We ran scalar-relativistic MP2 on a free pair of neutral nitrogen and silver atoms (lowest electronic state found, classical scattering by the repulsive part of the potential, by centre-of-mass energy) (remark: not checked against measurements) and found that its momentum-transfer cross section (at 100 eV) is 2.59 Å², its momentum-transfer cross section (at 300 eV) is 1.55 Å², its momentum-transfer cross section (at 1000 eV) is 0.785 Å² and its momentum-transfer cross section (at 3000 eV) is 0.351 Å².

We ran HSE06 on r2SCAN geometries on a Zn atom (bonded to 5 O; to 4 O without the defect; 2.67 Å from the defect) at interstitial H (charge -1; as a hydroxyl; nearest metals Ga at 2.4 Å, Zn at 2.7 Å, Ga at 2.9 Å, In at 3.1 Å and In at 3.2 Å) in amorphous In-Ga-Zn oxide (In:Ga:Zn = 1:3:2) (remark: such values missed their lab check; a learned potential made the glass; metals trap two of the electrons, and in HSE06 such forms are almost never as stable as charge +1; includes a lasting rearrangement of the glass) and found that its quadrupole coupling C_Q of ⁶⁷Zn is 19.7 MHz.

We ran optB88-vdW//rev-vdW-DF2 on the dissociation of adsorbed NC(O)O into adsorbed NCO and O on Cu(111) (remark: the same calculation in rev-vdW-DF2 missed its lab check) and found that its activation barrier from the adsorbed reactant is 0.25 eV.

When wz-AlN:Ca,Ge with 12.5% Ca and 12.5% Ge as percentages of all cation sites (stress-free, one quasi-random Al36Ca6Ge6N48 cell) is calculated with r2SCAN+rVV10, the effective coordination number of Al is 3.9, the mean bond length of Al is 1.896 Å, the effective coordination number of Ge is 3.9, the mean bond length of Ge is 1.884 Å, the effective coordination number of Ca is 4.0 and the mean bond length of Ca is 2.242 Å.

When an extra gallium atom in CH2-bridged organosilicate glass (SiCOH) with a CH2 bridge fraction of 0.25 (charge +1, mean over cells) is calculated with r2SCAN+rVV10 on r2SCAN geometries (remark: not checked against measurements; the glass is a bond-switching model), the barrier to migrate 10 Å from its lowest site is 0.70 eV.

We ran r2SCAN+rVV10 on EtSH adsorbed on aminated monoclinic HfO2(001), with 3.8 bridging NH2 and 3.8 bridging OH per nm² (coverage 0.95 per nm², intact) (remark: the surface is metastable, as it has a lower form) and found that its shortest bond from adsorbate S to surface Hf is 2.98 Å and its shortest hydrogen bond (N-H···S, from the surface's H to the acceptor) is 2.41 Å.

When gaseous W(CO)4 (name: tetracarbonyltungsten) is calculated with binary-encounter-Bethe (BEB) theory on Hartree-Fock orbitals with an ωB97M-V threshold (remark: not checked against measurements; Hartree-Fock's electronic state may differ from DFT's), the electron-impact ionization rate coefficient (Maxwellian electrons, kT = 2 eV) is 9.9e-16 m³/s, the electron-impact ionization rate coefficient (Maxwellian electrons, kT = 3 eV) is 5.4e-15 m³/s, the electron-impact ionization rate coefficient (Maxwellian electrons, kT = 5 eV) is 2.6e-14 m³/s and the electron-impact ionization rate coefficient (Maxwellian electrons, kT = 10 eV) is 1.1e-13 m³/s.

When an O atom (bonded to 2 Ga and 1 Zn; 2.97 Å from the defect) at an O vacancy holding one H (charge -1; as H on metal; the missing O was bonded to 2 Ga and 2 Zn; nearest metals Zn at 1.9 Å, Ga at 2.1 Å, Ga at 2.1 Å, Zn at 2.2 Å and Zn at 3.2 Å) in amorphous oxide of Ga and Zn in the atomic ratio 1:1 is calculated with LAK on r2SCAN geometries (remark: such values missed their lab check; a learned potential made the glass; metals trap two of the electrons, and in HSE06 such forms are almost never as stable as charge +1), the quadrupole coupling C_Q of ¹⁷O is 4.78 MHz.

We ran transition-state theory on optB88-vdW//r2SCAN+rVV10 (no better than guessing on published processes) on the initial uptake of dimethylbis(methylcyclopentadienyl)hafnium with no inhibitor on dimerized Si(100) (2×1) with one Si-H bond on every dimer atom vs. a-SiO2 with [OH] = 4.1 nm⁻² (precursor at 10 Pa) (remark: r2SCAN+rVV10 missed its lab check on sticking probabilities; first steps on ideal surfaces, not a film's selectivity; one patch of a glass that a learned potential made; the slab has a lower form; this approach missed its lab check on selectivity) and found that its log10 of the uptake rate on H-terminated Si over that on SiO2 (150 °C) is -10.1, its log10 of the uptake rate on H-terminated Si over that on SiO2 (250 °C) is -9.3 and its log10 of the uptake rate on H-terminated Si over that on SiO2 (350 °C) is -8.3.

We ran LC-ωPBE-D3(BJ)/SMD//B3LYP-D4 on aqueous silicon–silicon bond oxidation in the Si(SiH3)3–SiH3 cluster model of Si with peracetic acid as the oxidizer (3 further explicit waters, etchant at 1 mol/L, one-step oxidation) (remark: this method missed its lab check) and found that its Gibbs energy barrier at 25 °C (largest rise from the reactants or any minimum reached first) is 126.6 kJ/mol and its log10 of the Eyring rate per bond in s⁻¹ (25 °C, 1 mol/L of etchant) is -9.4.

We ran r2SCAN+rVV10 on wurtzite Al0.75Sc0.25N with Hf on 6.25% of the cation sites and compensating vacancies on 2.08% of the cation sites ((0001) film at -2% biaxial strain, one quasi-random Al32Sc12Hf3N48 cell, single domain) (remark: not checked against measurements) and found that its piezoelectric constant e33 is 2.25 C/m², its piezoelectric constant e31 is -0.74 C/m², its piezoelectric constant e15 is -0.36 C/m² and its piezoelectric constant e31,f of a clamped film is -1.94 C/m².

We ran RPBE//rev-vdW-DF2 on cyclo[CCHCHCHCH] adsorbed on Al-terminated RuAl(100) (remark: the same calculation in rev-vdW-DF2 missed its lab check) and found that its formation energy (against CH4(g) and H2(g)) is 6.59 eV.

When electron-attachment-induced C2H4 loss from gas-phase YCl3(C2H4) giving YCl3⁻ is calculated with CCSD(T)//ωB97X-D3(BJ) (remark: not checked against measurements), the thermochemical threshold energy at 0 K is -0.74 eV.

When an In atom (neighbours O at 2.12, 2.21, 2.22, 2.23, 2.29 and 2.31 Å; nearest metal Zn at 3.06 Å; 3.09 Å from the defect) at interstitial H (charge 0; as H on metal; nearest metals Zn at 1.7 Å, In at 2.0 Å, Zn at 2.8 Å, Zn at 2.9 Å and Zn at 3.0 Å) in amorphous In-Ga-Zn oxide (In:Ga:Zn = 2:1:3) is calculated with DFT (r2SCAN) (remark: a learned potential made the glass; the structure isn't a minimum in HSE06; this form is never the stable one in HSE06), the net s spin on the atom (in its PAW sphere) is -0.001 electrons, the net p spin on the atom (in its PAW sphere) is -0.002 electrons and the net d spin on the atom (in its PAW sphere) is 0.000 electrons.

We ran B2GP-PLYP-D3(BJ)//ωB97X-D3(BJ) on the gas-phase dissociative electron attachment e⁻ + InMe(SiMe3) → In(SiMe3)⁻ + CH3 (remark: not checked against measurements) and found that its thermochemical threshold energy at 0 K is 0.77 eV.

When the gas-phase reaction HfCpCl3 + SiH(OSiH3)3 → Hf(Si(OSiH3)3)Cl3 + CpH (second reactant: a molecular model of a hydride; surface modeled: silica) is calculated with ωB97X-D3(BJ), the Hf-C distance (reacting bond in the first reactant) is 2.47 Å, the Hf-C Mayer bond order (reacting bond in the first reactant) is 1.82, the Hirshfeld charge on the Hf in the first reactant is 0.56 e, the H-Si distance (reacting bond in the second reactant) is 1.47 Å and the H-Si Mayer bond order (reacting bond in the second reactant) is 0.97.

We ran optB88-vdW//rev-vdW-DF2 on the reaction Al(Me-amd)* → Al* + Me-amd* on Al/Ir-terminated IrAl(110) (Me-amd: N,N'-dimethylacetamidinate) (remark: the same calculation in rev-vdW-DF2 missed its lab check; the saddle has no imaginary mode on a rigid slab; DFT didn't follow the whole path) and found that its activation barrier from the adsorbed reactant is 1.32 eV.

When an O atom (bonded to 2 In and 2 Zn; to 2 In and 1 Zn without the defect; 2.89 Å from the defect) at an O vacancy (charge +2; the missing O was bonded to 2 In and 2 Zn; nearest metals Zn at 2.0 Å, In at 2.4 Å, In at 2.4 Å, Zn at 3.0 Å and Ga at 3.4 Å) in amorphous In-Ga-Zn oxide (In:Ga:Zn = 1:1:2) is calculated with HSE06 on r2SCAN geometries (remark: such values missed their lab check; a learned potential made the glass; includes a lasting rearrangement of the glass), the quadrupole coupling C_Q of ¹⁷O is -2.31 MHz.

We ran transition-state theory on r2SCAN+rVV10 on the reaction [C4H9S]* + MoCl5 → Cl* + [C4H9S]MoCl4 at a full inhibitor layer of butanethiol (bound by BuSH + OH* → C4H9S* + H2O; 5.7 per nm²) on wurtzite CoO(0001) with 5.7 bridging OH per nm² (a model of cobalt's native oxide) (1.40 nm² cell, gas at 10 Pa) (remark: not checked against measurements; a higher saddle may lie on the way; from a constrained structure, not a true saddle; its electronic state is in doubt; with estimated vibrations) and found that its Arrhenius activation energy of the reaction from the adsorbed state (400 °C) is 1.76 eV, its log10 of the prefactor of the reaction from the adsorbed state in s⁻¹ (400 °C) is 12.4, its log10 of the rate constant of the reaction from the adsorbed state in s⁻¹ (400 °C) is -0.8 and its log10 of the reaction probability per collision (400 °C) is -12.9.

When Bi3Se4 (space group R-3m, No. 166) (r2SCAN structure) is calculated with r2SCAN + spin-orbit coupling + Boltzmann transport with a constant relaxation time (remark: the same calculation in r2SCAN missed its lab check on Hall coefficients for a constant mean free path; without dispersion, so weakly bound layers or chains may lie too far apart; so anisotropic that a polycrystal's value can lie far from the mean), the ordinary weak-field Hall coefficient at 295 K (negative if electron-like) (field along a) is -13.2 ×10⁻¹⁰ m³/C, the ordinary weak-field Hall coefficient at 295 K (negative if electron-like) (field along c) is 3.97 ×10⁻¹⁰ m³/C and the ordinary weak-field Hall coefficient at 295 K (negative if electron-like) (averaged over directions) is -7.50 ×10⁻¹⁰ m³/C.

When a free pair of neutral strontium and antimony atoms (lowest electronic state found, relative to the separate atoms) is calculated with scalar-relativistic r2SCAN (remark: not checked against measurements), the interaction energy (0.7 Å apart) is 980.7 eV, the interaction energy (0.8 Å apart) is 592.7 eV, the interaction energy (0.9 Å apart) is 370.1 eV, the interaction energy (1 Å apart) is 241.3 eV, the interaction energy (1.1 Å apart) is 162.7 eV and the interaction energy (1.2 Å apart) is 112.0 eV.

When gadolinium-doped wurtzite AlN (16.7% of cation sites) ((0001) film at +3% biaxial strain, one quasi-random Al40Gd8N48 cell, lowest unconstrained path found for polarization reversal in 48 formula units) is calculated with r2SCAN+rVV10 (remark: 4f levels left out), the volume per cation site (at the transition state) is 24.07 Å³, the c/a ratio (at the transition state) is 1.513 and the computed band gap (at the transition state) is 3.10 eV.

When the ligand transfer F* + Hhfac → hfac* + HF, which hands hfac to a top Al atom (originally bonded to 2 O and 2 F) on amorphous Al2O3 (7.2 F nm⁻²) (1.11 nm² cell) is calculated with transition-state theory on HSE06-D3(BJ)//r2SCAN+rVV10 (remark: r2SCAN+rVV10 missed its lab check on barriers; a lower path may exist; one patch of a glass that a learned potential made; the barrier may be largely the molecule's release from another site; the surface is metastable, as it has a lower form), the log10 of the rate of crossing the barrier in s⁻¹ (from the gas at 1 Torr, per free site, 250 °C) is -1.2, the log10 of the rate of crossing the barrier in s⁻¹ (from the gas at 1 Torr, per free site, 350 °C) is -1.1, the log10 of the rate constant of crossing the barrier in s⁻¹ (from the adsorbed state, 150 °C) is -1.6, the log10 of the rate constant of crossing the barrier in s⁻¹ (from the adsorbed state, 250 °C) is 1.1 and the log10 of the rate constant of crossing the barrier in s⁻¹ (from the adsorbed state, 350 °C) is 3.0.

When a surface In atom (bonded to 3 O, and to Ru of the adsorbate; 0.7 Å below the adsorbate-free surface's top heavy atom) beside intact adsorbed RuCp2 on bare non-crystalline InGaZnO4 (coverage 0.86 per nm²) is calculated with PBEsol ΔSCF on r2SCAN+rVV10 geometries (remark: its lab check passed, but had no case like this; one small patch, and a learned potential made the glass; its calibration, in a metal, may not carry over; a bond of the surface opens), the core-level In 3d5/2 binding energy (from the vacuum level of the adsorbate-free surface, calibrated to one measured line) is 449.89 eV.